Calculated properties

compound	case	theory	remark	gain of s electrons in the atom's sphere (relative to the same atom without the defect)
amorphous-phase InGaZnO4	Ga atom (with a share of the trapped electrons; neighbours O at 1.84, 1.90 and 1.99 Å; nearest metal Zn at 2.51 Å; 1.69 Å from the defect) at an O vacancy (charge 0; the missing O was bonded to 1 In, 1 Ga and 2 Zn; nearest metals Ga at 1.7 Å, Zn at 1.8 Å, Zn at 2.3 Å, In at 2.4 Å and Zn at 3.2 Å)	DFT (r2SCAN)	a learned potential made the glass	0.12